[CCSD(T)//ωB97X-D3(BJ)] electron-attachment-induced dissociation of gaseous NbO into Nb⁻ and a neutral oxygen atom (remark: not checked against measurements; some of this molecule's thresholds have a large triples correction; an atom's spin-orbit lowering may be too small): 0 K thermochemical limit for the reaction = 6.90 eV
[ωB97M-V//ωB97X-D3(BJ)] loss of O⁻ from SOCl2 on gas-phase electron attachment to leave neutral SCl2 (remark: not checked against measurements): 0 K thermochemical limit for the reaction = 2.84 eV